An O atom (bonded to 2 In and 2 Zn; 2.55 Å from the defect) at an O vacancy holding one H (charge +1; as H on metal; the missing O was bonded to 2 In and 1 Ga; nearest metals Ga at 1.7 Å, In at 2.0 Å, In at 2.4 Å, Ga at 3.3 Å and Zn at 3.8 Å) in amorphous InGaZnO4 of low density (4.75 g/cm³) was studied in HSE06 on r2SCAN geometries (remark: such values missed their lab check; a learned potential made the glass), where its ¹⁷O C_Q equals 3.93 MHz. An O atom (bonded to 2 In and 1 Ga; 3.17 Å from the defect) at an O vacancy (charge 0; the missing O was bonded to 1 In, 2 Ga and 1 Zn; nearest metals Ga at 1.6 Å, In at 1.7 Å, Ga at 2.5 Å, Zn at 2.6 Å and In at 3.8 Å) in amorphous oxide with a metal composition of In:Ga:Zn = 1:2:1 was studied in r2SCAN (remark: such values missed their lab check; a learned potential made the glass), where its ¹⁷O C_Q equals 3.34 MHz and its quadrupolar asymmetry equals 0.46. Within HSE06 on r2SCAN geometries, an O atom (neighbours In at 2.03 Å (which has 4 O), In at 2.12 Å (5 O), In at 2.25 Å (5 O), In at 2.30 Å (6 O); 1.85 Å from the defect) at an O vacancy (charge +2; the missing O was bonded to 2 In and 1 Zn; nearest metals In at 2.3 Å, In at 2.4 Å, Zn at 2.8 Å, In at 2.8 Å and In at 3.1 Å) in amorphous oxide with a metal composition of In:Ga:Zn = 2:1:2 (remark: such values missed their lab check; a learned potential made the glass) is found to have a ¹⁷O C_Q of -1.72 MHz and a quadrupolar asymmetry of 0.53. Within HSE06 on r2SCAN geometries, an O atom (bonded to 3 In and 1 Zn; 3.50 Å from the defect) (the higher in coupling of 2 such) at an O vacancy (charge 0; the missing O was bonded to 2 In and 1 Ga; nearest metals Ga at 1.6 Å, In at 1.7 Å, In at 2.2 Å, Zn at 3.8 Å and In at 3.9 Å) in amorphous oxide with a metal composition of In:Ga:Zn = 2:1:1 (remark: such values missed their lab check; a learned potential made the glass) is found to have a ¹⁷O C_Q of 2.31 MHz. Within r2SCAN, an O atom (bonded to 4 Zn; 3.84 Å from the defect) at interstitial H (charge +1; as a hydroxyl; nearest metals Zn at 2.5 Å, Zn at 2.7 Å, In at 2.7 Å, Zn at 2.7 Å and Ga at 2.8 Å) in amorphous oxide with a metal composition of In:Ga:Zn = 1:3:6 (remark: such values missed their lab check; a learned potential made the glass; includes a lasting rearrangement of the glass) is found to have a ¹⁷O C_Q of 1.85 MHz and a quadrupolar asymmetry of 0.87. Within HSE06 on r2SCAN geometries, an O atom (neighbours Zn at 1.89 Å (which has 4 O), Zn at 1.99 Å (5 O), In at 2.15 Å (5 O), In at 2.39 Å (4 O); 3.57 Å from the defect) at an O vacancy (charge 0; the missing O was bonded to 2 In and 1 Ga; nearest metals In at 1.7 Å, In at 1.9 Å, Ga at 2.3 Å, In at 3.3 Å and In at 3.7 Å) in amorphous oxide with a metal composition of In:Ga:Zn = 3:1:2 (remark: such values missed their lab check; a learned potential made the glass; it may ionize in a larger cell) is found to have a ¹⁷O C_Q of 1.88 MHz and a quadrupolar asymmetry of 0.80. Within r2SCAN with semicore states, an O atom (bonded to 2 In and 1 Ga at 1.84 to 2.22 Å) in amorphous oxide with a metal composition of In:Ga:Zn = 2:2:1 (quenched sample no. 6, free of defects) (remark: such values missed their lab check; a learned potential made the glass) is found to have a ¹⁷O C_Q of 5.02 MHz. An O atom (bonded to 2 In and 1 Ga; 3.32 Å from the defect) at an O vacancy holding one H (charge -1; as H on metal; the missing O was bonded to 3 In and 1 Ga; nearest metals Ga at 1.3 Å, In at 1.7 Å, In at 2.6 Å, In at 2.6 Å and In at 3.7 Å) in amorphous In-Ga oxide (In:Ga = 3:1) was studied in HSE06 on r2SCAN geometries (remark: such values missed their lab check; a learned potential made the glass; metals trap two of the electrons, and in HSE06 such forms are almost never as stable as charge +1), where its ¹⁷O C_Q equals 4.76 MHz. Within r2SCAN, an O atom (bonded to 3 In and 1 Zn; 3.15 Å from the defect) at interstitial H (charge -1; as H on metal; nearest metals In at 1.8 Å, In at 2.0 Å, Ga at 2.1 Å, In at 2.6 Å and In at 3.5 Å) in amorphous oxide with a metal composition of In:Ga:Zn = 4:2:3 (remark: such values missed their lab check; a learned potential made the glass; usually not the lowest form at this charge) is found to have a ¹⁷O C_Q of 2.21 MHz and a quadrupolar asymmetry of 0.89.